Computed values

crystal; symmetry; method; remark; excess enthalpy over a mechanical mixture of F-43m ZnO and F-43m CdO [meV/atom]
ZnCd3O4; P-43m; HSE06; doubtful: it includes the strain energy of another functional's geometry; 15.57